AgAu2Ni2Sn (No. 44) / WC (remark: doubtful: the cell and its end members may not have kept one structure) / alloy formation enthalpy from the F-43m parent compounds AgNi4Sn and AgAu4Sn: 37.74 meV atom⁻¹